Calculated properties

amorphous mixed oxide of indium, gallium and zinc in the atomic proportions 3:1:2, In atom (bonded to 4 O; to 5 O without the defect; 3.29 Å from the defect) at an O vacancy with one H 2.1 Å away (charge -1; as H on metal; the missing O was bonded to 3 In; the metals nearest to the vacant site are In at 1.8 Å, In at 2.1 Å, In at 2.5 Å, In at 3.7 Å and In at 3.7 Å) by DFT-r2SCAN (remark: such values missed their lab check, which had only other elements; a learned potential made the glass; the structure isn't a minimum in HSE06; it may ionize in a larger cell; metals trap two of the electrons, and in HSE06 such forms are almost never as stable as charge +1) → C_Q(¹¹⁵In) 285 MHz, EFG tensor asymmetry 0.68
amorphous mixed oxide of indium, gallium and zinc in the atomic proportions 4:2:3, In atom (bonded to 5 O; 3.97 Å from the defect) at an O vacancy holding two H (charge 0; as two H on metals; the missing O was bonded to 1 In, 1 Ga and 2 Zn; nearest metals Ga at 1.6 Å, Zn at 1.9 Å, In at 2.5 Å, Zn at 2.7 Å and Zn at 3.4 Å) by DFT-r2SCAN (remark: such values missed their lab check, which had only other elements; a learned potential made the glass) → C_Q(¹¹⁵In) -201 MHz, EFG tensor asymmetry 0.79
amorphous InGaZnO4, In atom (bonded to 5 O; to 6 O without the defect; 2.57 Å from the defect) at interstitial H (charge +1; as a hydroxyl; nearest metals Zn at 2.6 Å, In at 2.6 Å, Ga at 2.6 Å, In at 2.7 Å and Zn at 2.8 Å) by DFT-r2SCAN (remark: such values missed their lab check, which had only other elements; a learned potential made the glass; includes a lasting rearrangement of the glass) → C_Q(¹¹⁵In) -229 MHz, EFG tensor asymmetry 0.61
indium gallium oxide (amorphous, 3 In per 1 Ga), In atom (bonded to 5 O and 1 H; to 7 O without the defect; 2.28 Å from the defect) at an O vacancy holding one H (charge +1; as H on metal; the missing O was bonded to 4 In; nearest metals In at 1.9 Å, In at 2.3 Å, In at 2.6 Å, In at 2.8 Å and In at 3.3 Å) by LAK on r²SCAN geometries (remark: such values missed their lab check, which had only other elements; a learned potential made the glass) → C_Q(¹¹⁵In) -126 MHz